When mobile electrons in Bi4GeTe7 (#164) is calculated with HSE06 + spin-orbit coupling, the S (600 K, doping 1e+18 cm⁻³) is 6 μV/K.

When electrons in InTeS (P21/c) is calculated with r2SCAN + spin-orbit coupling (remark: The undoped crystal's own electrons and holes change the coefficient by 10 μV/K or more up to 10¹⁹ per cm³ at 300 K, up to 10²⁰ at 600 K and up to 10²⁰ at 900 K, and the second set's often at heavier doping and lower temperature too. Those values, of which some even have their sign reversed, hang on the gap, and on giving electrons and holes the same relaxation time. r2SCAN usually makes a gap too narrow. HSE06 gives these bands a gap of 0.46 eV), the S (600 K, doping 1e+18 cm⁻³) is 24 μV/K and the S (600 K, doping 1e+19 cm⁻³) is -22 μV/K.

We ran HSE06 + spin-orbit coupling on mobile electrons in CsOH (#62) and found that its S (600 K, doping 1e+18 cm⁻³) is -476 μV/K, its S (600 K, doping 1e+19 cm⁻³) is -285 μV/K, its S (600 K, doping 1e+20 cm⁻³) is -143 μV/K and its S (600 K, doping 1e+21 cm⁻³) is -64 μV/K.

When p-type conduction in InS (#58) is calculated with r2SCAN + spin-orbit coupling, the S (600 K, doping 1e+18 cm⁻³) is 596 μV/K, the S (600 K, doping 1e+19 cm⁻³) is 399 μV/K, the S (600 K, doping 1e+20 cm⁻³) is 211 μV/K and the S (600 K, doping 1e+21 cm⁻³) is 82 μV/K.

When holes in Sr3Al2Si2 (Immm) is calculated with HSE06 + spin-orbit coupling, the S (600 K, doping 1e+20 cm⁻³) is -4 μV/K.

We ran HSE06 + spin-orbit coupling on p-type conduction in NaCuO (#139) (remark: The holes are so heavy that they may hop rather than move in bands, which the calculation assumes) and found that its S (600 K, doping 1e+18 cm⁻³) is 810 μV/K, its S (600 K, doping 1e+19 cm⁻³) is 612 μV/K, its S (600 K, doping 1e+20 cm⁻³) is 414 μV/K and its S (600 K, doping 1e+21 cm⁻³) is 219 μV/K.

We ran HSE06 + spin-orbit coupling on holes in CaAg2O4 (I41/a) and found that its S (600 K, doping 1e+18 cm⁻³) is 841 μV/K, its S (600 K, doping 1e+19 cm⁻³) is 642 μV/K, its S (600 K, doping 1e+20 cm⁻³) is 444 μV/K and its S (600 K, doping 1e+21 cm⁻³) is 247 μV/K.

When p-type conduction in 4H-ZnS (#186) is calculated with HSE06 + spin-orbit coupling, the S (600 K, doping 1e+18 cm⁻³) is 661 μV/K, the S (600 K, doping 1e+19 cm⁻³) is 463 μV/K, the S (600 K, doping 1e+20 cm⁻³) is 271 μV/K and the S (600 K, doping 1e+21 cm⁻³) is 108 μV/K.

When holes in BaSr2Te3 (P-3m1) is calculated with r2SCAN + spin-orbit coupling, the S (600 K, doping 1e+21 cm⁻³) is 56 μV/K.

We ran HSE06 + spin-orbit coupling on electrons in Ba2Sr2Bi2S (I4/mmm) and found that its S (600 K, doping 1e+18 cm⁻³) is -433 μV/K, its S (600 K, doping 1e+19 cm⁻³) is -249 μV/K and its S (600 K, doping 1e+20 cm⁻³) is -106 μV/K.

We ran r2SCAN + spin-orbit coupling on mobile electrons in Ba2YScS5 (#36) and found that its S (600 K, doping 1e+21 cm⁻³) is -55 μV/K.

When electrons in Ba6Nb2O11 (P1) is calculated with r2SCAN + spin-orbit coupling, the S (600 K, doping 1e+18 cm⁻³) is -705 μV/K, the S (600 K, doping 1e+19 cm⁻³) is -507 μV/K, the S (600 K, doping 1e+20 cm⁻³) is -310 μV/K and the S (600 K, doping 1e+21 cm⁻³) is -121 μV/K.

When p-type conduction in Th(NO3)2(OH)2·2H2O (#15) is calculated with HSE06 + spin-orbit coupling (remark: The holes are so heavy that they may hop rather than move in bands, which the calculation assumes), the S (600 K, doping 1e+18 cm⁻³) is 821 μV/K, the S (600 K, doping 1e+19 cm⁻³) is 623 μV/K, the S (600 K, doping 1e+20 cm⁻³) is 424 μV/K and the S (600 K, doping 1e+21 cm⁻³) is 223 μV/K.

When p-type conduction in Bi4O4Se3 (#38) is calculated with HSE06 + spin-orbit coupling, the S (600 K, doping 1e+21 cm⁻³) is 30 μV/K.

We ran HSE06 + spin-orbit coupling on holes in ZnAl4O7 (C2/c) (remark: The holes are so heavy that they may hop rather than move in bands, which the calculation assumes) and found that its S (600 K, doping 1e+21 cm⁻³) is 230 μV/K.

We ran HSE06 + spin-orbit coupling on holes in Ba3Lu2O6 (I4/mmm) and found that its S (600 K, doping 1e+18 cm⁻³) is 791 μV/K, its S (600 K, doping 1e+19 cm⁻³) is 593 μV/K, its S (600 K, doping 1e+20 cm⁻³) is 397 μV/K and its S (600 K, doping 1e+21 cm⁻³) is 219 μV/K.

When mobile electrons in C12H2AgBr2N4 (#2) is calculated with r2SCAN + spin-orbit coupling (remark: The undoped crystal's own electrons and holes change the coefficient by 10 μV/K or more up to 10¹⁸ per cm³ at 300 K, up to 10²⁰ at 600 K and up to 10²⁰ at 900 K, and the second set's often at heavier doping and lower temperature too. Those values, of which some even have their sign reversed, hang on the gap, and on giving electrons and holes the same relaxation time. r2SCAN usually makes a gap too narrow. HSE06 gives these bands a gap of 0.55 eV), the S (600 K, doping 1e+19 cm⁻³) is -18 μV/K.

When mobile electrons in NaScSi2O6 pyroxene is calculated with HSE06 + spin-orbit coupling (remark: The electrons are so heavy that they may hop rather than move in bands, which the calculation assumes), the S (600 K, doping 1e+18 cm⁻³) is -818 μV/K, the S (600 K, doping 1e+19 cm⁻³) is -620 μV/K, the S (600 K, doping 1e+20 cm⁻³) is -422 μV/K and the S (600 K, doping 1e+21 cm⁻³) is -224 μV/K.

When mobile electrons in AuTe2Cl (#63) is calculated with HSE06 + spin-orbit coupling, the S (600 K, doping 1e+19 cm⁻³) is 6 μV/K.

We ran r2SCAN + spin-orbit coupling on mobile electrons in Ca3Al2Ge2 (#71) (remark: The undoped crystal's own electrons and holes change the coefficient by 10 μV/K or more up to 10²¹ per cm³ at 300 K, up to 10²¹ at 600 K and up to 10²¹ at 900 K, and the second set's often at heavier doping and lower temperature too. Those values, of which some even have their sign reversed, hang on the overlap, and on giving electrons and holes the same relaxation time. r2SCAN can close a real gap. HSE06 gives these bands no gap) and found that its S (600 K, doping 1e+21 cm⁻³) is 1 μV/K.

We ran r2SCAN + spin-orbit coupling on electrons in rhombohedral Bi2Te3 (R-3m) (remark: The undoped crystal's own electrons and holes change the coefficient by 10 μV/K or more up to 10¹⁹ per cm³ at 300 K, up to 10¹⁹ at 600 K and up to 10²⁰ at 900 K, and the second set's often at heavier doping and lower temperature too. Those values, of which some even have their sign reversed, hang on the gap, and on giving electrons and holes the same relaxation time. r2SCAN usually makes a gap too narrow. HSE06 gives these bands a gap of 0.09 eV) and found that its S (600 K, doping 1e+18 cm⁻³) is 9 μV/K.

When p-type conduction in Ba2Si (#62) is calculated with r2SCAN + spin-orbit coupling (remark: The undoped crystal's own electrons and holes change the coefficient by 10 μV/K or more up to 10¹⁸ per cm³ at 300 K, up to 10¹⁹ at 600 K and up to 10²⁰ at 900 K, and the second set's often at heavier doping and lower temperature too. Those values, of which some even have their sign reversed, hang on the gap, and on giving electrons and holes the same relaxation time. r2SCAN usually makes a gap too narrow. HSE06 gives these bands a gap of 0.32 eV), the S (600 K, doping 1e+18 cm⁻³) is 6 μV/K.

When p-type conduction in Cu2HgSiSe4 (#121) is calculated with HSE06 + spin-orbit coupling, the S (600 K, doping 1e+18 cm⁻³) is 622 μV/K, the S (600 K, doping 1e+19 cm⁻³) is 425 μV/K, the S (600 K, doping 1e+20 cm⁻³) is 243 μV/K and the S (600 K, doping 1e+21 cm⁻³) is 116 μV/K.

We ran HSE06 + spin-orbit coupling on holes in Ba3ZnTa2O9 (P-3m1) and found that its S (600 K, doping 1e+18 cm⁻³) is 829 μV/K, its S (600 K, doping 1e+19 cm⁻³) is 631 μV/K, its S (600 K, doping 1e+20 cm⁻³) is 433 μV/K and its S (600 K, doping 1e+21 cm⁻³) is 237 μV/K.

We ran r2SCAN + spin-orbit coupling on mobile electrons in Bi3AsSe3 (#11) (remark: The undoped crystal's own electrons and holes change the coefficient by 10 μV/K or more up to 10¹⁹ per cm³ at 300 K, up to 10¹⁹ at 600 K and up to 10²⁰ at 900 K, and the second set's often at heavier doping and lower temperature too. Those values hang on the gap, and on giving electrons and holes the same relaxation time. r2SCAN usually makes a gap too narrow. HSE06 gives these bands a gap of 0.04 eV) and found that its S (600 K, doping 1e+18 cm⁻³) is -39 μV/K.

When p-type conduction in AgAuTeSe3 (#11) is calculated with r2SCAN + spin-orbit coupling (remark: The undoped crystal's own electrons and holes change the coefficient by 10 μV/K or more up to 10¹⁹ per cm³ at 300 K, up to 10²⁰ at 600 K and up to 10²⁰ at 900 K, and the second set's often at heavier doping and lower temperature too. Those values hang on the overlap, and on giving electrons and holes the same relaxation time. r2SCAN can close a real gap. HSE06 gives these bands a gap of 0.28 eV), the S (600 K, doping 1e+18 cm⁻³) is 13 μV/K.

When p-type conduction in cubic FeS2 is calculated with HSE06 + spin-orbit coupling, the S (600 K, doping 1e+18 cm⁻³) is 906 μV/K, the S (600 K, doping 1e+19 cm⁻³) is 708 μV/K, the S (600 K, doping 1e+20 cm⁻³) is 510 μV/K and the S (600 K, doping 1e+21 cm⁻³) is 314 μV/K.

We ran r2SCAN + spin-orbit coupling on mobile electrons in AlPSe4 (#112) and found that its S (600 K, doping 1e+21 cm⁻³) is -46 μV/K.

When p-type conduction in ordered Mg0.8Cd0.2Se (#156) is calculated with HSE06 + spin-orbit coupling, the S (600 K, doping 1e+18 cm⁻³) is 490 μV/K, the S (600 K, doping 1e+19 cm⁻³) is 297 μV/K, the S (600 K, doping 1e+20 cm⁻³) is 146 μV/K and the S (600 K, doping 1e+21 cm⁻³) is 51 μV/K.

We ran HSE06 + spin-orbit coupling on p-type conduction in TiFeCoGa (#216) and found that its S (600 K, doping 1e+18 cm⁻³) is 586 μV/K, its S (600 K, doping 1e+19 cm⁻³) is 390 μV/K, its S (600 K, doping 1e+20 cm⁻³) is 204 μV/K and its S (600 K, doping 1e+21 cm⁻³) is 68 μV/K.

When p-type conduction in Ag2HgGeSe2S2 (#42) is calculated with HSE06 + spin-orbit coupling, the S (600 K, doping 1e+18 cm⁻³) is 679 μV/K, the S (600 K, doping 1e+19 cm⁻³) is 482 μV/K, the S (600 K, doping 1e+20 cm⁻³) is 292 μV/K and the S (600 K, doping 1e+21 cm⁻³) is 126 μV/K.

We ran r2SCAN + spin-orbit coupling on p-type conduction in Ge4As2Te7 (#166) (remark: The undoped crystal's own electrons and holes change the coefficient by 10 μV/K or more up to 10¹⁸ per cm³ at 300 K, up to 10¹⁹ at 600 K and up to 10²⁰ at 900 K, and the second set's often at heavier doping and lower temperature too. Those values hang on the gap, and on giving electrons and holes the same relaxation time. r2SCAN can close a real gap) and found that its S (600 K, doping 1e+18 cm⁻³) is 90 μV/K, its S (600 K, doping 1e+19 cm⁻³) is 136 μV/K and its S (600 K, doping 1e+20 cm⁻³) is 180 μV/K.